First-principles data

| Compound | Symmetry | Case | Method | Remark | Isotropic ¹¹B hyperfine coupling constant [MHz] | Axial part b of the boron-11 hyperfine tensor (where A∥ = a + 2b) [MHz] |
|---|---|---|---|---|---|---|
| h-BN | P63/mmc | Mg on B's site next to a vacancy of N, at the measured lattice, charge +1, spin 1/2, about Cs symmetry, nucleus: B with 3 N at 1.42 to 1.47 Å, 1.42 Å from the atom with the most spin, mean of 2 alike | HSE06 | in a test radical the isotropic part was over 25% off the all-electron value | 1.84 | 4.66 |